HISS gives Sc$_3$GaO in No. 47 an electronic density of states near the Fermi level (within about 0.2 eV) of 0.371 states/eV per atom.